Calculated properties

| Crystal | Space group | System | Functional | Remark | Result | lab value |
|---|---|---|---|---|---|---|
| L21 Co2MnGa | - | -0.8% uniaxial strain along [110] | PBEsol | - | density of states within about 0.2 eV of the Fermi level 0.552 states/eV per atom; mean Fermi velocity 1.900 10⁵ m/s; spin polarisation near the Fermi level 75.69 %; largest spin moment on one atom 2.654 μB; magnetocrystalline anisotropy (positive for an easy axis) -0.004 meV/atom; magnetocrystalline anisotropy per volume (positive for an easy axis) -0.051 MJ/m³ | unstrained Co2MnGa (L21, Fm-3m): ordered moment = 3 μB (for Mn) |
| V2CrS4Se2 | P3m1 | - | rMS-RPBEl | - | density of states within about 0.2 eV of the Fermi level 0.245 states/eV per atom; spin polarisation near the Fermi level -34.68 %; largest spin moment on one atom 0.962 μB | - |
| NbNi2 | Immm | +1.2% shear strain between [001] and [100] | SOGGA | - | density of states within about 0.2 eV of the Fermi level 0.722 states/eV per atom; mean Fermi velocity 3.974 10⁵ m/s; energy relative to the unstrained cell 0.297 meV/atom; shear stress 0.627 GPa | - |
| BaAg2Ga | R-3m | - | r2SCAN+D3(BJ) | - | density of states within about 0.2 eV of the Fermi level 0.528 states/eV per atom; mean Fermi velocity 5.850 10⁵ m/s | - |
| VNi2Al | P4/mmm | -1% biaxial strain in the (001) plane | HISS | - | density of states within about 0.2 eV of the Fermi level 0.539 states/eV per atom; mean Fermi velocity 4.208 10⁵ m/s; energy relative to the unstrained cell 1.033 meV/atom; mean in-plane stress, positive in tension -0.061 GPa | - |
| Ni3Te4 | C2/m | - | revTPSS | - | density of states within about 0.2 eV of the Fermi level 0.582 states/eV per atom | - |
| Y3TiO | Pm-3m | - | r2SCAN+SOC | - | density of states within about 0.2 eV of the Fermi level 0.828 states/eV per atom; largest spin moment on one atom 1.394 μB; largest orbital moment on one atom, in size 0.025 μB | - |
| YCoGe | P63/mmc | on the lattice of UCoGe | PBEsol+SOC | - | density of states within about 0.2 eV of the Fermi level 0.629 states/eV per atom; largest spin moment on one atom 0.000 μB | - |
| CuNi2AuIn2 | Cmmm | on the lattice of PdNi2AuIn2 | r2SCAN | - | density of states within about 0.2 eV of the Fermi level 0.562 states/eV per atom | - |
| MgNiGe2 | Cmcm | - | SOGGA | - | density of states within about 0.2 eV of the Fermi level 0.321 states/eV per atom | - |
| Y2AuPt3 | P4mm | on the lattice of Y2AuAg3 | r2SCAN | doubtful | density of states within about 0.2 eV of the Fermi level 0.412 states/eV per atom | - |
| Ca2Cd3Cu2 | C2/m | -1.6% biaxial strain in the (001) plane | BLYP | - | density of states within about 0.2 eV of the Fermi level 0.441 states/eV per atom | - |
| ZrNbSi2P2 | P4mm | - | HSE06 | - | density of states within about 0.2 eV of the Fermi level 0.172 states/eV per atom | - |
| Hf5Co | Cmmm | - | HSE06 | - | density of states within about 0.2 eV of the Fermi level 0.872 states/eV per atom | - |
| WCo2Zn | P4/mmm | -2.4% biaxial strain in the (001) plane, other dimensions held | rMS-RPBEl | - | density of states within about 0.2 eV of the Fermi level 0.590 states/eV per atom; mean Fermi velocity 4.766 10⁵ m/s; energy relative to the unstrained cell 25.30 meV/atom; mean in-plane stress, positive in tension -13.75 GPa | - |
| Bi5As4Te | Immm | - | r2SCAN-L | - | density of states within about 0.2 eV of the Fermi level 0.388 states/eV per atom | - |
| Co2Ru2GeSi | P4mm | - | HISS | doubtful: the cell isn't fully relaxed | density of states within about 0.2 eV of the Fermi level 0.262 states/eV per atom; spin polarisation near the Fermi level -8.78 %; largest spin moment on one atom 2.651 μB | - |
| BaAu3Ni2 | P6/mmm | - | SG4 | - | density of states within about 0.2 eV of the Fermi level 0.636 states/eV per atom | - |
| Sr4GaSi3 | Pmm2 | -1% uniaxial strain along [001] | PBEsol | - | density of states within about 0.2 eV of the Fermi level 0.380 states/eV per atom; energy relative to the unstrained cell 0.462 meV/atom; uniaxial stress, positive in tension -0.590 GPa | - |
| Cr3Rh4 | I4/mmm | - | r2SCAN | - | density of states within about 0.2 eV of the Fermi level 0.921 states/eV per atom | - |
| ScSe3 | Cmcm | +2.4% uniaxial strain along [010] | LDA | - | density of states within about 0.2 eV of the Fermi level 0.190 states/eV per atom | - |
| Au3Cu4In2 | C2/m | - | PBEsol | - | density of states within about 0.2 eV of the Fermi level 0.291 states/eV per atom | - |
| Pt2Al3 | P-3m1 | +2.4% uniaxial strain along [0001] | HSE06 | - | density of states within about 0.2 eV of the Fermi level 0.147 states/eV per atom; energy relative to the unstrained cell 7.170 meV/atom; uniaxial stress, positive in tension 5.846 GPa | - |
| Ga4PBi3 | R3m | - | MS0 | - | density of states within about 0.2 eV of the Fermi level 0.106 states/eV per atom | - |